| Formula | Space group | Case | Theory | E_surf [J m⁻²] |
|---|---|---|---|---|
| CaLaN3 | Cmcm | (100) surface | r2SCAN | 0.6 |
| HgCaCs2F6(100) slab | #225 | - | r2SCAN+rVV10 | 0.5 |
| NiGeO3(10-14) slab | #148 | - | r2SCAN | 1.3 |
| AlCdBS4(110) slab | #82 | - | r2SCAN+rVV10 | 0.9 |
| CdAgTlTe2(001) slab | #62 | - | r2SCAN+rVV10 | 0.3 |
| Sr12Ge3SiO8 | P42/nmc | (110) surface | r2SCAN | 0.7 |
| Zn4PS2Br(110) slab | #31 | - | r2SCAN | 0.3 |
| Os3Th4(211) slab | #220 | - | r2SCAN | 1.3 |
| BeNi6Ta(331) slab | #225 | - | r2SCAN | 2.6 |
| Zr6O2N(10-10) slab | #162 | - | r2SCAN | 1.8 |
| Nd2Ti3O9 | Cm | (010) surface | r2SCAN | 2.9 |
| Ni4SmSi(110) slab | #65 | non-spin-polarized | r2SCAN | 1.9 |